At the HSE06+D3 level, Bi2GeS4 [R-3m] shows a theoretical least direct gap of 1.04 eV, a theoretical band gap with spin-orbit coupling of 0.56 eV, a density of 6.35 g/cm³ and an energy above competing phases of 75 meV/atom.
At the r2SCAN level, the (01-12) surface of Hf3O [R-3c] shows a work function of 3.75 eV.
At the r2SCAN, against HSE06's band edges level, Ti on Ga's site in zinc-blende GaAs [F-43m] shows a defect's donor level, below the conduction-band bottom of 0.80 eV, a defect's acceptor level, above the valence-band top of 1.17 eV and a defect's deepest level, from the nearer band edge of 0.55 eV.
At the r2SCAN level, the (710) surface plane of V3W4Mo4 [C2/m] shows a work function of 4.39 eV.